unpassivated germanium (100) in the p(2×2) tilted-dimer structure, surface Ge atom (bonded to 3 Ge, and to Si of the adsorbate; 0.5 Å below the adsorbate-free surface's top heavy atom) beside reacted SiH2I2 (split into H2ISi (on Ge) and I (on Ge)), coverage 0.78 per nm² by r2SCAN on r2SCAN+rVV10 geometries (remark: other products may be lower) -> ground-state QTAIM charge of Ge -0.09 e, Bader atomic charge q(Ge) in the core-hole final state, hole charge counted -0.57 e